Simulation summary

When Lu on Hf's site next to Nb on Hf's site in monoclinic HfO2 (space group P21/c) (charge 0) is calculated with r2SCAN, the QTAIM charge of a single Hf atom 3.1 Å away from the defect centre is 2.65 e, the QTAIM charge of a single O atom 3.3 Å away from the defect centre is -1.37 e, the QTAIM charge of a single O atom 3.7 Å away from the defect centre is -1.33 e, the QTAIM charge of a single O atom 3.8 Å away from the defect centre is -1.36 e, the QTAIM charge of a single O atom 4.0 Å away from the defect centre is -1.32 e and the QTAIM charge of a single O atom 4.1 Å away from the defect centre is -1.36 e.